First-principles data

| Compound | Space group | Method | Remark | Result |
|---|---|---|---|---|
| BaIrO5 | P-1 | r2SCAN+rVV10 | - | shear modulus 32 GPa; Young's modulus 83 GPa |
| CuNi2PtO5 | Cm | r2SCAN+U | the magnetic order is undecided | magnetic moment 0.2 μB per atom |
| Sc2Nb3Mn9Al | Imma | DFT-PBEsol | - | bulk modulus 210 GPa |
| KNaNpO3 | C2/m, monoclinic | DFT-r2SCAN | - | volume 16 Å³ per atom |
| La3MoO6 | P6_3/mcm, hexagonal | DFT-r2SCAN | - | formation energy -3.0 eV per atom |
| ScTi3Se6S2 | P-3m1 | r2SCAN+rVV10 | - | volume 22 Å³ per atom |
| Bi2CuCoO6 | P2_1/c, monoclinic | r2SCAN+U+rVV10 | - | magnetic moment 0.0 μB per atom |
| Ba2SrAl2N4 | Pnn2 | DFT-r2SCAN | - | density 5.10 g/cm³; energy above competing phases 15 meV/atom; cohesive energy 4.72 eV/atom |
| Cr2Se2S | C2/c | r2SCAN+rVV10 | - | largest atomic moment 2.84 μB; magnetisation 0.74 T; lead of parallel spins over the best other order 25 meV per magnetic atom |
| SrNbO2 | Immm, orthorhombic | DFT-r2SCAN | - | volume 15 Å³ per atom |
| ordered In0.5Al1.5O3 | Pbca, orthorhombic | DFT-r2SCAN | - | calculated least direct gap 3.68 eV |
| YZrIrO6 | Pca21 | r2SCAN+rVV10 | - | density 7.13 g/cm³; energy above competing phases 49 meV/atom; cohesive energy 6.56 eV/atom |